First-principles data

Task: estimate the HSE06 on r2SCAN geometries result for an O atom (bonded to 3 In and 1 Zn; 3.37 Å from the defect) at interstitial H (charge -1; as H on metal; nearest metals Zn at 1.7 Å, In at 1.9 Å, Zn at 3.0 Å, Ga at 3.3 Å and Ga at 3.5 Å) in amorphous InGaZnO4 with a low mass density of 5.53 g cm⁻³ (remark: such values missed their lab check; a learned potential made the glass; usually not the lowest form at this charge).
Answer: oxygen-17 quadrupolar coupling C_Q -2.29 MHz